Computed values

a mean-field microkinetic model on r2SCAN+rVV10//rev-vdW-DF2 (worse than guessing on published processes) gives thermal ALD of NbSi2 on Si-terminated NbSi2(10-12) from NbCl5, then SiH3CH3 (doses: 10 Pa for 2 s then 100 Pa for 10 s, with 5 s purges) (remark: this model missed its lab check; some by-products' volatility is assumed; saturation is unsure, as dense layers rebuild the surface; etching, with solid C favoured; that may be false, as this functional puts deposition too far uphill; the amount may depend on the film's assumed reach) a net Nb growth per cycle at 400 °C of -5.0 atoms/nm² and a net Si growth per cycle at 400 °C of -10 atoms/nm².